Simulation summary

Formula & Symmetry & Theory & Result \\
\hline
Cs2Sn(IO3)6 & R-3 & r²SCAN & nearest neighbours (I–O) 1.79 Å; nearest neighbours (Sn–O) 2.05 Å; nearest neighbours (Cs–O) 3.14 Å \\
Ba2Y2O5 & C2/m, no. 12 & r²SCAN & electron density of states mass 1.2 m_e; effective density of conduction states at 300 K 3.2e+19 per cm³; distance to the next conduction band 1.53 eV; hole mass 1.5 m_e; hole density of states mass 2.5 m_e; effective density of valence states at 300 K 1e+20 per cm³ \\
La2Rh4Ga3Al & P-4m2 & r²SCAN & formation energy -0.90 eV/atom \\
Au2Zn3Ga & Pmc21 & r²SCAN & resistivity times mean free path along worst axis 17.0 ×10⁻¹⁶ Ω m² \\
BaAg3In2 & P6/mmm, no. 191 & r²SCAN & unscreened plasma energy of free electrons 4.81 eV; least unscreened plasma energy over polarisations 4.13 eV; lowest plasmon 8.87 eV; plasmonic quality −ε1/ε2 at 633 nm 0.61; sunlight absorbed by an opaque piece 32 %; daylight through a 10 nm film 29 % \\
YPdGa & P-62m, no. 189 & r²SCAN & colour CIELAB (L*) 74; colour CIELAB (a*) 1; colour CIELAB (b*) -1; colour CIELAB (C*) 1 \\
TlRe2O2F6 & C2/m, no. 12 & r²SCAN & states at Fermi level with spin-orbit coupling 0.25 per eV per atom \\
KPa2O5F & P4/mmm & r²SCAN & mean electron effective mass 11.00 m_e \\